Simulation summary

Task: estimate the r²SCAN result for HfVO4 in P4/mmm (12 GPa).
Answer: magnetization M 0.2 μB per atom

Task: estimate the GGA-PBE result for Sc2InGaO6 in P-6m2 (remark: without LO-TO splitting).
Answer: top zone-centre optical mode 674 cm-1

Q: What does GGA-PBEsol give for HfTaNb4N6 in Pm (remark: doubtful: it relaxed to a cell whose proportions differ from the given one's by over 8%)?
A: The DOS near EF (about ±0.4 eV) is 0.278 states/eV per atom.

Task: estimate the rev-vdW-DF2 result for WMoTe4 in P-6m2 (+1.5% biaxial strain in the (0001) plane).
Answer: a 3.603 Å, lattice parameter c 14.00 Å, calculated density 8.338 g/cm^3, avg. NN distance rNN 2.751 Å, shortest Mo–neighbor distance in the first coordination shell 2.749 Å and maximum distance from Mo to its first-shell neighbors 2.749 Å

Task: estimate the GGA-PBE result for zinc selenide (ZnSe) (+2% equibiaxial strain in (111)) (remark: doubtful).
Answer: static εr 11
In experiments on unstrained ZnSe (F-43m), the static permittivity is 9.1 (clamped).

Task: estimate the GGA-PBE result for α′-Ag3In in Pm-3m.
Answer: direction-averaged Drude plasma frequency 8.241 eV, ρ0λ averaged over transport directions 9.305 10⁻¹⁶ Ω m², Poisson's ratio from the Hill-averaged bulk and shear moduli 0.380, longitudinal acoustic velocity (polycrystalline average) 3.331 km/s, transverse sound velocity vt of the polycrystalline aggregate 1.466 km/s and elastic-constant Debye temperature TD 184.6 K

Task: estimate the RPBE result for CSi5 in P3m1.
Answer: DOS near EF (about ±0.2 eV) 0.071 states/eV per atom

Q: What does GGA-PBE give for KTiSSe in Pmm2?
A: The magnetization M is 0.2 μB per atom.